Calculated properties

Q: What does HISS give for triclinic C4H6Cl10Ge4 (space group P-1, triclinic) (+1% uniaxial strain along [010])?
A: The calculated smallest direct gap is 6.012 eV.